{"formula": "cubic Cu", "sg": "Fm-3m, #225", "case": "(111) cleavage through a layer of substitutional In on Cu sites, 18.09 In per nm² or 1 per primitive cell of the plane, neutral cell, cut between atomic planes 2.06 Å apart", "xc": "RPBE on rescaled r2SCAN geometries", "remark": "the same calculation in r2SCAN missed its lab check", "segregation energy per In atom from the bulk to the relaxed fracture surface (negative for an embrittler) [eV]": -0.53, "relative change in relaxed cleavage energy compared with the pristine crystal [%]": -65.7}